DFT results

According to DFT-r2SCAN, Ag6PdF8 [P-31m, #162] has a mean Pd spin magnetic moment including the spin polarization it induces of 2 Bohr magnetons.
At the r2SCAN+rVV10 level, AgBi2Cl8 [P-1, #2] shows a mean Ag spin magnetic moment including the spin polarization it induces of 1 Bohr magnetons.
According to r2SCAN+U, CrP4O12 [C2/c, #15] has a mean Cr spin magnetic moment including the spin polarization it induces of 2 Bohr magnetons.
According to DFT-r2SCAN, Hf2Co3Ga [P63/mmc, #194] has a mean Co spin magnetic moment including the spin polarization it induces of 1.01 Bohr magnetons.
According to DFT-r2SCAN, BaNiTiS3 [Cmcm, #63] has a mean Ni spin magnetic moment including the spin polarization it induces of 0.13 Bohr magnetons and a mean Ti spin magnetic moment including the spin polarization it induces of 0.23 Bohr magnetons.
At the DFT-r2SCAN level, LiCrHfS4 [Imma, #74] shows a mean Cr spin magnetic moment including the spin polarization it induces of 3 Bohr magnetons.
According to DFT-r2SCAN, MgCo2Ga3 [Cmcm, #63] (remark: With all its spins parallel, the crystal lies 24 meV per spin above this order in r2SCAN, which is far less than in the model. So its spins don't follow the model, and none of these values can be relied on) has a mean Co spin magnetic moment including the spin polarization it induces of 0.69 Bohr magnetons.
According to r2SCAN+U, CrSiF6 [P-1] has a mean Cr spin magnetic moment including the spin polarization it induces of 4 Bohr magnetons.
At the DFT-r2SCAN level, CoTaTe2 [P21/c, #14] (remark: With all its spins parallel, the crystal lies 21 meV per spin above this order in r2SCAN+rVV10, which is far less than in the model. So its spins don't follow the model, and none of these values can be relied on) shows a mean Co spin magnetic moment including the spin polarization it induces of 0.63 Bohr magnetons.
According to DFT-r2SCAN, V3Mo3Al2 [R32, #155] has a mean V spin magnetic moment including the spin polarization it induces of 0.37 Bohr magnetons.
At the DFT-r2SCAN level, ZrNbO4 [I41md] shows a mean Nb spin magnetic moment including the spin polarization it induces of 1 Bohr magnetons.
According to DFT-r2SCAN, NbMn2 [Fd-3m, #227] (remark: With all its spins parallel, the crystal lies 61 meV per spin above this order in r2SCAN, which is far less than in the model. So its spins don't follow the model, and none of these values can be relied on) has a mean Mn spin magnetic moment including the spin polarization it induces of 2.45 Bohr magnetons.
At the DFT-r2SCAN level, La2ScSb2 [P4/mbm] shows a mean Sc spin magnetic moment including the spin polarization it induces of 0.74 Bohr magnetons.
At the r2SCAN+U+rVV10 level, NaBaCrCl6 [P312, #149] shows a mean Cr spin magnetic moment including the spin polarization it induces of 3 Bohr magnetons.
At the DFT-r2SCAN level, Hf2Sb [I4/mmm, #139] shows a mean Hf spin magnetic moment including the spin polarization it induces of 0.23 Bohr magnetons.
According to DFT-r2SCAN, V2Rh3Zn [P4/mmm, #123] has a mean V spin magnetic moment including the spin polarization it induces of 0.99 Bohr magnetons.